First-principles data

When a freestanding (100) thin film (t = 0.85 nm) of titanium mononitride (Fm-3m, No. 225) (at 300 K, for charge transport in the [001] direction in a slab of 4 atomic planes) is calculated with RPBE on rescaled r2SCAN geometries (remark: not checked against measurements), the ballistic conductance per unit width G/W is 12.1 G₀/nm, the specific ballistic conductance Gb/A is 1.10 ×10¹⁵ S/m², the bulk-normalized ballistic conductance per area is 1.00 and the CRTA conductivity divided by the bulk value at identical τ is 0.864.

We ran collision-limit rate theory on r2SCAN-D4//ωB97X-D3(BJ) on the gas-phase conversion of NiCl2 to Ni(CH3O)Cl via protonolysis by CH3OH with release of HCl (remark: the same calculation in ωB97M-V missed its lab check on rates; no saddle was found, and the real rate may be far lower) and found that its log10 k∞ at 100 °C (upper limit, k∞ in cm³ molecule⁻¹ s⁻¹) is -15.2, its log10 k∞ at 200 °C (upper limit, k∞ in cm³ molecule⁻¹ s⁻¹) is -13.8, its log10 k∞ at 300 °C (upper limit, k∞ in cm³ molecule⁻¹ s⁻¹) is -12.9 and its log10 k∞ at 400 °C (upper limit, k∞ in cm³ molecule⁻¹ s⁻¹) is -12.3.

When N_O in HZO (Cmmm, No. 65) (Wyckoff 4g, CN = 1 (Hf) + 2 (Zr), ⟨d⟩ = 2.10 Å) is calculated with DD-RSH-CAM (remark: an unsure finite-size correction; this method missed its lab check), the transition level (5+/0) above Ev is 2.37 eV and the transition level (5+/0) below Ec is 4.08 eV.

When an O atom (bonded to 1 In, 1 Ga and 1 Zn; 2.68 Å from the defect) at an O vacancy holding one H (charge -1; as H on metal; the missing O was bonded to 1 In, 1 Ga and 2 Zn; nearest metals Ga at 1.9 Å, Zn at 2.0 Å, In at 2.2 Å, Zn at 2.7 Å and Ga at 3.5 Å) in underdense amorphous InGaZnO4 of density 5.53 g/cm³ is calculated with r2SCAN (remark: such values missed their lab check; a learned potential made the glass; it may ionize in a larger cell; metals trap two of the electrons, and in HSE06 such forms are almost never as stable as charge +1), the electric quadrupole coupling constant C_Q of the O-17 nucleus is 5.75 MHz and the asymmetry parameter of the nuclear quadrupole interaction is 0.73.

We ran LAK on r2SCAN geometries on an O atom (bonded to 3 Ga; 3.16 Å from the defect) at interstitial H (charge +1; as a hydroxyl; nearest metals Ga at 2.3 Å, Ga at 2.4 Å, Ga at 2.5 Å, Ga at 2.8 Å and Ga at 3.4 Å) in In-Ga-O in the amorphous phase (In:Ga at. ratio 1:5) (remark: such values missed their lab check; a learned potential made the glass; includes a lasting rearrangement of the glass) and found that its electric quadrupole coupling constant C_Q of the O-17 nucleus is 5.55 MHz.

When a regular Si-O bond near the interface of HfO2/SiO2 on Si(001) (1.7 Å into the amorphous SiO2 from interface 1, the upper (001) face of Si against SiO2, total charge 0, reaction: among the atoms of Si-O + H2O, a step that breaks Hf-O and O-H and forms O-H and Si-O) is calculated with r2SCAN+rVV10 (remark: one path at one site in one model; not checked against measurements), the ΔEIS vs. neutral site + H2O(g) is -1.84 eV and the final-state energy relative to the isolated neutral site and gas-phase H2O is 0.54 eV.

We ran HSE06 on r2SCAN geometries on an O atom (bonded to 3 In; 3.20 Å from the defect) at an O vacancy (charge +2; the missing O was bonded to 2 In and 1 Zn; nearest metals In at 2.1 Å, Zn at 2.2 Å, In at 2.6 Å, In at 3.3 Å and In at 3.4 Å) in In-Ga-Zn oxide (amorphous, 10:1:1 metal atomic ratio) (remark: such values missed their lab check; a learned potential made the glass) and found that its electric quadrupole coupling constant C_Q of the O-17 nucleus is 5.40 MHz.

When the reaction HF(g) → HF(surface, split or whole) on rearranged OH-terminated amorphous SiO2 after adsorption of 1.4 HF/nm² (cell area 1.45 nm²) is calculated with HSE06//r2SCAN+rVV10 (remark: not checked against measurements; a rebuilt layer, which a real surface needn't reach; one patch of a glass that a learned potential made), the mean energy of reaction for building up this coverage from zero is -0.89 eV and the average reaction energy from 0.7 per nm² to this coverage is -0.71 eV.

When oxygen interstitial near the heterointerface of an amorphous Al2O3 film on amorphous InGaZnO4 (on the a-InGaZnO4 side, 0.5 Å from interface 1, bonds: 1 O at charge +2, 2 Ga and 1 Zn at charge -2) is calculated with HSE06 (remark: one site in one model; this method missed its lab check), the defect level (+2/+1) above EV of a-InGaZnO4 is 1.10 eV, the (+2/+1) charge transition level below the CBM of amorphous InGaZnO4 is 1.52 eV, the defect level (+2/+1) above EV of a-Al2O3 is 0.71 eV, the (+2/+1) charge transition level below the CBM of amorphous Al2O3 is 4.73 eV, the defect level (+1/0) above EV of a-InGaZnO4 is 1.30 eV and the (+1/0) charge transition level below the CBM of amorphous InGaZnO4 is 1.32 eV.

When Ru_Ti in titanium monocarbide (Fm-3m, No. 225) is calculated with r2SCAN (remark: not checked against measurements), the heat of solution of ruthenium (references: bulk Ru and bulk Ti) is 3.37 eV.

When the band of the Ge-H stretch of GeH bonded to two Si (one mode per cell) at the reacting site after the step H* + H* → H2(g) (with both atoms from the first of two neighbouring top atoms that aren't dimerised (SiH-H and GeH-H); each site atom also has an outer H) on H-passivated Si(001)-2×1 (simulation cell of 2.4 nm²) is calculated with rev-vdW-DF2 (remark: not checked against measurements; the product may have lower forms), the absolute IR intensity A per cell (E-field perpendicular to the surface) is 23 km/mol.

We ran HSE06 on Re on Mo's site in free-standing monolayer MoSSe (Janus 2H) and found that its stable defect charge q (EF = midgap) is 1 e, its maximum stable defect charge q_max is 1 e and its most negative stable charge state is 0.00 e.

When the Hf–Pt pair (neutral atoms, isolated) (lowest-energy state found, classical scattering from the repulsive branch, as a function of c.m. collision energy) is calculated with scalar-relativistic LDA (remark: not checked against measurements), the transport cross section at 100 eV is 5.10 Å², the transport cross section at 300 eV is 3.51 Å², the transport cross section at 1000 eV is 2.15 Å² and the transport cross section at 3000 eV is 1.28 Å².

When the transition state of nitrogen in-diffusion at the (111) surface of rhodium (the most weakly bound atom of an adsorbed layer of 10.6 N atoms/nm² (6 per cell), with the others left on the surface, between its most stable site up to 2.15 Å deep and that 2.15 to 4.3 Å deep) is calculated with rev-vdW-DF2, the Δz of N from the topmost clean-surface atoms (positive outward) is -2.00 Å, the nearest N–Rh separation is 1.78 Å, the distance d_N–N to the nearest neighbouring N of the overlayer is 4.00 Å and the Bader charge on N is -0.69 e.

When Pca2₁ ZrO2 with 12.5% La on cation sites, compensated by vacancies on 3.12% of O sites (coherently strained (001) film, +2% biaxial, disorder represented by one Zr28La4O62 quasirandom cell, single ferroelectric domain, 1-axis long, 3-axis parallel to the fluorite-referenced polarization) is calculated with r2SCAN (remark: not checked against measurements; the polar phase is strongly distorted), the piezoelectric stress coefficient e33 is -0.54 C/m2, the piezoelectric stress coefficient e31 is -1.82 C/m2, the piezoelectric stress coefficient e32 is -1.64 C/m2, the piezoelectric stress coefficient e15 is -0.11 C/m2 and the piezoelectric stress coefficient e24 is 0.84 C/m2.

We ran r2SCAN+rVV10 on the reaction OH* + EtSH → SEt* + H2O (surface group's replacement) on hydroxylated monoclinic HfO2(-111), with 2.3 terminal OH and 2.3 bridging OH per nm² (1.31 nm² cell) and found that its TS distance between the H and O atoms that become bonded is 1.42 Å, its TS distance between the Hf and S atoms that become bonded is 2.77 Å, its d(S–H) at the TS (bond cleaved) is 1.51 Å, its d(Hf–O) at the TS (bond cleaved) is 2.08 Å and its lower bound on the magnitude of the imaginary frequency at the transition state is 347 1/cm.